Benchmark for PNCl2 (Pna21)

Density
- calculated, rev-vdW-DF2: 2.21 g/cm³
- expt.: 2.22 g/cm³ (poly(phosphonitrile chloride), orthorhombic, crystal density)